Calculated properties

With HSE06 hybrid DFT, we obtain for interstitial O near the interface of HfO2 on Si(001) (0.6 Å into the Si from interface 1, the upper (001) face of Si against HfO2, bonded to 2 Si at charge 0, bonded to 1 Hf + 1 Si at charge -2) (remark: one site in one model; one charge is only metastable; not converged with the cell's size; its depth differs with its charge; this method missed its lab check) a thermodynamic transition level ε(0/-2) relative to the Si valence band maximum of 2.18 eV, a trap level depth E_c − E_t for the 0/-2 transition, relative to E_c of silicon of -1.05 eV, a thermodynamic transition level ε(0/-2) relative to the valence band maximum of amorphous HfO₂ of 4.36 eV and a (0/-2) charge transition level below the CBM of amorphous HfO₂ of 1.20 eV.

With HSE06 hybrid DFT, we obtain for interstitial H near the interface of SiO2 on Si(001) (model 2) (1.4 Å into the Si from interface 1, bonded to 2 Si at charge +1, bonded to 1 Si at charge -1) (remark: one site in one model; includes a wider rearrangement of the stack; this method missed its lab check) a thermodynamic transition level ε(+1/0) relative to the Si valence band maximum of 0.56 eV, a trap level depth E_c − E_t for the +1/0 transition, relative to E_c of silicon of 0.57 eV, a thermodynamic transition level ε(+1/0) relative to the valence band maximum of amorphous SiO₂ of 4.32 eV, a (+1/0) charge transition level below the CBM of amorphous SiO₂ of 3.15 eV, a thermodynamic transition level ε(0/-1) relative to the Si valence band maximum of 0.91 eV and a trap level depth E_c − E_t for the 0/-1 transition, relative to E_c of silicon of 0.22 eV.

Calculations on O interstitial near the interfaces of Hf₀.₅Zr₀.₅O₂ on SiO₂ on Si(001) (1.5 Å into the amorphous SiO2 from interface 3, the second interface of SiO2 with Hf0.5Zr0.5O2, bonded to 1 O + 1 Si at charge 0, bonded to 2 Si at charge -2) with HSE06 hybrid DFT (remark: one site in one model; one charge is only metastable; not converged with the cell's size; this method missed its lab check) yield a thermodynamic transition level ε(-1/-2) relative to the Si valence band maximum of -1.27 eV, a trap level depth E_c − E_t for the -1/-2 transition, relative to E_c of silicon of 2.39 eV, a thermodynamic transition level ε(-1/-2) relative to the valence band maximum of amorphous Hf₀.₅Zr₀.₅O₂ of 2.02 eV, a (-1/-2) charge transition level below the CBM of amorphous Hf₀.₅Zr₀.₅O₂ of 3.29 eV, a thermodynamic transition level ε(-1/-2) relative to the valence band maximum of amorphous SiO₂ of 2.57 eV and a (-1/-2) charge transition level below the CBM of amorphous SiO₂ of 4.90 eV.

With HSE06 hybrid DFT, we obtain for P_Si + H near the Si₃N₄/Si(001) interface (depth in Si = 9.3 Å, relative to interface 1) (remark: one site in one model; the passivant doesn't stay bonded at the defect; its depth differs with its charge; this method missed its lab check) a thermodynamic transition level ε(+1/0) relative to the Si valence band maximum of 0.29 eV.